Na₂GeClBr₃ in Immm / DFT-HSE06 (remark: without LO-TO splitting) / top zone-centre optical mode: 167 cm⁻¹